Within HSE06, the zinc–magnesium complex (Zn_Al–Mg_Al) in wurtzite aluminium nitride (charge +1, spin 3/2, about C1 symmetry, nucleus: Al with 4 N at 1.87 to 1.91 Å, 1.91 Å from the atom with the most spin) (remark: the ground state is unsure; the isotropic part lacks core polarization) is found to have a smallest-magnitude principal component of A(²⁷Al) of -7.31 MHz, an intermediate-magnitude principal value of the ²⁷Al hyperfine tensor of -8.55 MHz and a largest-magnitude principal value of the ²⁷Al hyperfine tensor of -8.61 MHz.